β-Si₃N₄(0001) slab carrying 6.0 NH₂ and 6.0 NH per square nanometer, recoil ejection of N from the surface, T = 0 K, cell area A = 1.50 nm², outward recoil ⊥ surface, N bound to 3 substrate Si atoms, height −2.10 Å relative to the topmost atom
functional: r²SCAN molecular dynamics
remark: not checked against measurements
kinetic energy left in the outward centre-of-mass motion of NH once free of the surface, estimated for a recoil of 13.11 eV: 0.14 eV
outward E_kin of N after escape (estimate for 13.83 eV recoil): 0.39 eV
outward E_kin of N after escape (estimate for 16.51 eV recoil): 3.58 eV